Computed values

the gas-phase dissociative electron attachment e⁻ + SiOCl(OH) → SiOCl + OH⁻
functional: B2GP-PLYP-D3(BJ)//ωB97X-D3(BJ)
remark: not checked against measurements
0 K thermochemical threshold energy: 3.46 eV

gas-phase electron-impact dissociative ionization SnCl2(OH)2 + e⁻ → Cl⁺ + SnCl(OH)2 + 2e⁻
functional: B2GP-PLYP-D3(BJ)//ωB97X-D3(BJ)
remark: not checked against measurements
0 K thermochemical threshold energy: 16.49 eV

gas-phase dissociative ionization e⁻ + GeH3(vinyl) → GeH2(vinyl) + H⁺ + 2 e⁻
functional: ωB97M-V//ωB97X-D3(BJ)
remark: not checked against measurements
0 K thermochemical threshold energy: 16.94 eV

gas-phase electron–RhO(OH) collision process yielding the Rh(OH)⁺ fragment ion, a neutral O atom and 2 free electrons
functional: CCSD(T)//ωB97X-D3(BJ)
remark: not checked against measurements; a large triples correction; a ground state's spin is unsure
0 K thermochemical threshold energy: 12.71 eV

SeF5⁻ + F dissociation channel of electron attachment to an isolated SeF6 molecule
functional: ωB97M-V//ωB97X-D3(BJ)
remark: not checked against measurements; unsure, as CCSD(T) disagrees
0 K thermochemical threshold energy: -1.58 eV

gas-phase electron-impact dissociative ionization SnBr2I + e⁻ → Br⁺ + SnBrI + 2e⁻
functional: ωB97M-V//ωB97X-D3(BJ)
remark: not checked against measurements
0 K thermochemical threshold energy: 13.18 eV

the gas-phase dissociative electron attachment e⁻ + SiCpH2 → SiCpH⁻ (rearranged) + H
functional: B2GP-PLYP-D3(BJ)//ωB97X-D3(BJ)
remark: not checked against measurements
0 K thermochemical threshold energy: 1.65 eV

the gas-phase dissociative electron attachment e⁻ + n-C4H10 → nBu + H⁻, parent molecule: butane
functional: r2SCAN-D4//ωB97X-D3(BJ)
remark: not checked against measurements
0 K thermochemical threshold energy: 3.38 eV

gas-phase dissociative electron attachment e⁻ + MoCl(OEt) → MoCl + OEt⁻
functional: r2SCAN-D4//ωB97X-D3(BJ)
remark: not checked against measurements
0 K thermochemical threshold energy: 1.96 eV

electron-induced heterolysis RuH(PF3)3 → RuH(PF3)2⁺ + PF3⁻ in the gas phase
functional: B2GP-PLYP-D3(BJ)//ωB97X-D3(BJ)
remark: not checked against measurements
0 K thermochemical threshold energy: 9.30 eV

the gas-phase ion-pair formation e⁻ + GeEtCl → GeCl⁻ + C2H5⁺ + e⁻
functional: CCSD(T)//ωB97X-D3(BJ)
remark: not checked against measurements
0 K thermochemical threshold energy: 9.37 eV

gas-phase electron–RhF(OH) collision process yielding the Rh(OH)⁺ fragment ion, a neutral F atom and 2 free electrons
functional: B2GP-PLYP-D3(BJ)//ωB97X-D3(BJ)
remark: not checked against measurements; a ground state's spin is unsure
0 K thermochemical threshold energy: 12.74 eV